compound, symmetry, system, theory, remark, result
InGaAlBSb4, No. 8, -, GGA-PBEsol, doubtful: it includes the strain energy of another functional's geometry, excess enthalpy over a mechanical mixture of Cm InGaAl2Sb4 and Cm InGaB2Sb4 40.02 meV per atom
NaAg2In3S6, No. 12, -, PET-OMat-S (machine-learned potential), -, ΔE_f -0.53 eV per atom
ordered Cd0.5Zn0.5Se, No. 8, "(010)-oriented surface, 6.2-Å-thick slab", GGA-PBE, -, valence band maximum below the vacuum level 5.78 eV
Al, Fm-3m, "Cd substituting for Al, 3.7% Cd", SCAN, "doubtful: the k-mesh, or the interpolation on it, may be too coarse", D(E) averaged from about 0.4 eV below to about 0.4 eV above E_F 0.384 states/eV per atom
In3P2As, No. 156, "neutral phosphorus antisite on the arsenic site (P_As), 24-atom supercell, referenced to the pure elements", revPBE+D3, doubtful: it includes the strain energy of another functional's geometry, E_f -0.11 eV
BiSb5Se3Te6, No. 8, "atomically thin sheet, number of layers: 2", PBEsol+D3, -, theoretical lowest direct band-gap energy E_dir 0.476 eV
Al3Ga3As4P2, No. 8, -, GGA-PBEsol, -, electron effective mass m* 0.14 m_0
Sc3Ga2AlN6, No. 8, -, r²SCAN, -, theoretical width of the largest electronic gap close to E_F 2.858 eV; theoretical energy of the lowest unoccupied state relative to the highest occupied state 2.858 eV
CuCrS2, No. 160, "(11-20)-oriented surface, 6.9-Å-thick slab", PET-OMat-S (machine-learned potential), -, surface energy 0.58 J/m²
alpha-TiNBr, -, "atomically thin sheet, number of layers: 2", LDA, -, theoretical bandgap 0.43 eV
tetragonal SiS2, -, "(110)-oriented surface, 8.0-Å-thick slab", PET-OMAD-S (machine-learned potential), -, surface energy 0.67 J/m²
Mg5In2, C2/m, -, GGA-PBE, -, theoretical bandgap 0.00 eV